{"formula": "a-InGaZnO₄ with OH coverage of 6.9 nm⁻²", "case": "C atom (in C2H6Al; bonded to 3 H and Al; one of 2 alike) of the adsorbed product of the step O-H* + AlMe3 → O-AlMe2* + CH4, adsorbate coverage of 0.86 per nm²", "xc": "PBEsol ΔSCF on r2SCAN+rVV10 geometries", "remark": "not checked against measurements; one small patch, and a learned potential made the glass; the surface is metastable, as it has a lower form; the product may have lower forms", "chemical shift of the carbon 1s binding energy relative to carbon bound to 3 H and Al in vapour-phase trimethylaluminium [eV]": -1.67}